DFT results

With r2SCAN+rVV10, we obtain for polar orthorhombic (Pca21) Hf0.5Zr0.5O2 with Al on 3.12% of the cation sites and F on 1.56% of the anion sites (stress-free, one quasi-random Zr16Hf15AlO63F cell, single domain, axis 1 the long one and 3 along the polarization as counted from fluorite) (remark: not checked against measurements) an elastic stiffness coefficient c11 (Voigt notation) of 368 GPa, an elastic stiffness coefficient c22 (Voigt notation) of 396 GPa, an elastic stiffness coefficient c33 (Voigt notation) of 389 GPa, an elastic stiffness coefficient c23 (Voigt notation) of 130 GPa, an elastic stiffness coefficient c13 (Voigt notation) of 107 GPa and an elastic stiffness coefficient c12 (Voigt notation) of 141 GPa.